Ta<sub>3</sub>GeN (space group Cmcm, No. 63) was studied in DFT (PBEsol), where its density of states within about 0.4 eV of the Fermi level equals 0.436 states/eV per atom.
ordered Hf<sub>0.5</sub>Zr<sub>0.5</sub>Ag (space group P4mm, No. 99) was studied in OFR2, where its density of states within about 0.4 eV of the Fermi level equals 0.531 states/eV per atom.
Pd<sub>10</sub>CdGaAs<sub>2</sub> (space group Pmmm, No. 47) was studied in DFT (LDA) (remark: doubtful: the average over energy may be far from the value at the Fermi level itself, and can even change the other way), where its density of states within about 0.4 eV of the Fermi level equals 0.325 states/eV per atom.
half-Heusler MgPtSn was studied in rMS-RPBEl, where its density of states within about 0.4 eV of the Fermi level equals 0.424 states/eV per atom.
MoSi2-type Ti<sub>2</sub>Pd (space group I4/mmm, No. 139) was studied in N12, where its density of states within about 0.4 eV of the Fermi level equals 0.874 states/eV per atom.
Within MVS, Hf at the Ca position (Hf<sub>Ca</sub>) (6-fold site) in Ca<sub>3</sub>Zn (space group Cmcm, No. 63) (substituted fraction x = 1/18) is found to have a density of states within about 0.4 eV of the Fermi level of 0.856 states/eV per atom.
Ge at the Al position (Ge<sub>Al</sub>) in purple gold (AuAl<sub>2</sub>) (substituted fraction x = 1/16) was studied in SCAN, where its density of states within about 0.4 eV of the Fermi level equals 0.269 states/eV per atom.
Within vdW-DF2, Ti3VSi2Ge2 (space group Pmmm) is found to have a density of states within about 0.4 eV of the Fermi level of 0.661 states/eV per atom.
Within vdW-DF2, Cu substituting for Ag in Ca2Pd2Ag (space group C2/m) (1 in 6) is found to have a density of states within about 0.4 eV of the Fermi level of 0.349 states/eV per atom.
Within hybrid DFT (HSE06), a neutral Cr-on-Sn antisite (Cr<sub>Sn</sub>) in CrSnO<sub>4</sub> (space group I-4m2, No. 119) (30-site supercell) is found to have a density of states within about 0.4 eV of the Fermi level of 0.054 states/eV per atom, a spin polarisation near the Fermi level of 100 %, a net spin moment of the cell of 12 μB and a largest spin moment on one atom of 1.990 μB.
Within r²SCAN+SOC, Ga at the Sn position (Ga<sub>Sn</sub>) in YRh<sub>2</sub>Sn (space group I4/mmm, No. 139) (substituted fraction x = 1/8) is found to have a density of states within about 0.4 eV of the Fermi level of 0.391 states/eV per atom.
Within DFT (PBEsol), Ti at the In position (Ti<sub>In</sub>) (11-fold site) in Pd<sub>2</sub>In<sub>3</sub> (space group P-3m1, No. 164) (dopant: Ti, 16.7%) is found to have a density of states within about 0.4 eV of the Fermi level of 0.438 states/eV per atom.